Simulation summary

compound	system	theory	remark	shortest O-Ir distance (adsorbate O, surface Ir) [Å]	longest oxygen-carbon bond length in the adsorbate [Å]	length of the C–H bond in the adsorbed state [Å]	length of the O–H bond in the adsorbed state [Å]
HCOOH adsorbed on the (111) face of iridium already covered with 1.9 cyclopentadienyl ligands per square nanometer	1.61 nm² cell	rev-vdW-DF2	the layer has a lower arrangement that the search missed	2.23	1.31	1.10	1.03